Simulation summary

[BLYP] γ-TiCu (space group No. 129), (001) surface, 11.8 Å film: electronic density of states near the Fermi level (within about 0.2 eV) = 1.173 states/eV per atom
[r2SCAN] orthorhombic TiMo (space group No. 65): electronic density of states near the Fermi level (within about 0.2 eV) = 1.091 states/eV per atom, ⟨vF⟩ = 4.744 10⁵ m/s
[PBEsol] B2 YCu: electronic density of states near the Fermi level (within about 0.2 eV) = 0.582 states/eV per atom, ⟨vF⟩ = 5.840 10⁵ m/s
[PBEsol] MoFe2B4 (space group Immm), (001) surface, 12.5 Å film: electronic density of states near the Fermi level (within about 0.2 eV) = 0.509 states/eV per atom, spin polarization near the Fermi level = -47.61 %, highest spin magnetic moment among all atomic sites = 1.632 μB
[r2SCAN] trigonal CoNiCu (space group No. 156), (11-20) surface, 3.7 Å film: electronic density of states near the Fermi level (within about 0.2 eV) = 0.681 states/eV per atom, spin polarization near the Fermi level = -57.69 %, highest spin magnetic moment among all atomic sites = 2.064 μB
[BLYP] orthorhombic NiSi (space group No. 59): electronic density of states near the Fermi level (within about 0.2 eV) = 0.325 states/eV per atom, ⟨vF⟩ = 5.560 10⁵ m/s
[PBEsol] Na6ZnSn2 (space group C2/m), (010) surface, 10.9 Å film: electronic density of states near the Fermi level (within about 0.2 eV) = 0.191 states/eV per atom
[PBEsol+D3(BJ)] LiCu3 (space group I4/mmm): electronic density of states near the Fermi level (within about 0.2 eV) = 0.309 states/eV per atom, ⟨vF⟩ = 8.835 10⁵ m/s